amorphous In-Ga-Zn oxide (In:Ga:Zn = 2:1:1), O atom (bonded to 3 In and 1 Zn; to 2 In and 1 Zn without the defect; 2.76 Å from the defect) at an O vacancy (charge 0; the missing O was bonded to 2 In and 2 Zn; nearest metals In at 1.3 Å, In at 1.8 Å, Zn at 2.3 Å, Zn at 2.7 Å and Ga at 3.5 Å) by r²SCAN (remark: not checked against measurements; a learned potential made the glass; includes a lasting rearrangement of the glass; with the core hole its sign may differ) → initial-state O 1s core-level binding energy shift relative to the O average in the defect-free film 0.28 eV, O 1s binding energy shift in the initial-state approximation, relative to the same atom without the defect 0.47 eV
low-density amorphous InGaZnO₄ (5.24 g/cm³), O atom (bonded to 2 In, 1 Ga and 1 Zn; 2.76 Å from the defect) at interstitial H (charge +1; as a hydroxyl; nearest metals In at 2.4 Å, In at 2.6 Å, Ga at 2.9 Å, Ga at 3.0 Å and Zn at 3.2 Å) by r²SCAN (remark: not checked against measurements; a learned potential made the glass; without the cell's charged background, about 0.2 eV higher per unit of positive charge; with the core hole its sign may differ) → initial-state O 1s core-level binding energy shift relative to the O average in the defect-free film 0.63 eV, O 1s binding energy shift in the initial-state approximation, relative to the same atom without the defect 0.11 eV
indium zinc oxide (amorphous, 1 In per 5 Zn), O atom (bonded to 1 In and 3 Zn; 3.67 Å from the defect) at an O vacancy holding two H (charge +2; as one H on metal and a hydroxyl; the missing O was bonded to 1 In and 3 Zn; nearest metals Zn at 1.9 Å, Zn at 2.2 Å, In at 2.3 Å, Zn at 2.8 Å and Zn at 3.1 Å) by r²SCAN (remark: not checked against measurements; a learned potential made the glass; without the cell's charged background, about 0.2 eV higher per unit of positive charge; with the core hole its sign may differ) → initial-state O 1s core-level binding energy shift relative to the O average in the defect-free film 0.63 eV, O 1s binding energy shift in the initial-state approximation, relative to the same atom without the defect 0.39 eV
gallium zinc oxide (amorphous, 5 Ga per 1 Zn), O atom (bonded to 3 Ga; 3.05 Å from the defect) at interstitial H (charge +1; as a hydroxyl; nearest metals Zn at 2.4 Å, Ga at 2.6 Å, Ga at 2.6 Å, Zn at 2.8 Å and Zn at 2.8 Å) by r²SCAN (remark: not checked against measurements; a learned potential made the glass; without the cell's charged background, about 0.2 eV higher per unit of positive charge; with the core hole its sign may differ) → initial-state O 1s core-level binding energy shift relative to the O average in the defect-free film -0.08 eV, O 1s binding energy shift in the initial-state approximation, relative to the same atom without the defect 0.16 eV
indium zinc oxide (amorphous, 1 In per 1 Zn), O atom (bonded to 3 In; 3.55 Å from the defect) at an O vacancy holding two H (charge +2; as one H on metal and a hydroxyl; the missing O was bonded to 4 In; nearest metals In at 2.0 Å, In at 2.1 Å, In at 2.4 Å, In at 2.6 Å and In at 3.5 Å) by r²SCAN (remark: not checked against measurements; a learned potential made the glass; without the cell's charged background, about 0.2 eV higher per unit of positive charge; with the core hole its sign may differ) → initial-state O 1s core-level binding energy shift relative to the O average in the defect-free film -0.28 eV, O 1s binding energy shift in the initial-state approximation, relative to the same atom without the defect 0.16 eV
a-In–Ga–Zn–O with cation ratio In:Ga:Zn = 3:1:2, O atom (bonded to 3 In and 1 Zn; 3.33 Å from the defect) at an O vacancy holding one H (charge +1; as H on metal; the missing O was bonded to 3 In and 1 Zn; nearest metals Zn at 1.8 Å, In at 2.1 Å, In at 2.5 Å, In at 2.6 Å and Zn at 3.6 Å) by r²SCAN (remark: not checked against measurements; a learned potential made the glass; without the cell's charged background, about 0.2 eV higher per unit of positive charge; with the core hole its sign may differ) → initial-state O 1s core-level binding energy shift relative to the O average in the defect-free film 0.19 eV, O 1s binding energy shift in the initial-state approximation, relative to the same atom without the defect -0.06 eV
a-In–Ga–Zn–O with cation ratio In:Ga:Zn = 1:1:2, O atom (bonded to 2 Ga and 1 Zn; 3.50 Å from the defect) at an O vacancy holding two H (charge +2; as one H on metal and a hydroxyl; the missing O was bonded to 1 In and 3 Zn; nearest metals Zn at 2.0 Å, Zn at 2.0 Å, In at 2.1 Å, Zn at 2.4 Å and Zn at 3.6 Å) by r²SCAN (remark: not checked against measurements; a learned potential made the glass; without the cell's charged background, about 0.2 eV higher per unit of positive charge; with the core hole its sign may differ) → initial-state O 1s core-level binding energy shift relative to the O average in the defect-free film 0.07 eV, O 1s binding energy shift in the initial-state approximation, relative to the same atom without the defect 0.31 eV
a-In–Ga–Zn–O with cation ratio In:Ga:Zn = 4:1:1, O atom (bonded to 2 In and 1 Ga; to 3 In and 1 Ga without the defect; 3.61 Å from the defect) at interstitial H (charge +1; as a hydroxyl; nearest metals In at 2.6 Å, Zn at 2.6 Å, In at 2.7 Å, In at 2.8 Å and Ga at 3.2 Å) by r²SCAN (remark: not checked against measurements; a learned potential made the glass; without the cell's charged background, about 0.2 eV higher per unit of positive charge; with the core hole its sign may differ) → initial-state O 1s core-level binding energy shift relative to the O average in the defect-free film 0.02 eV, O 1s binding energy shift in the initial-state approximation, relative to the same atom without the defect -0.04 eV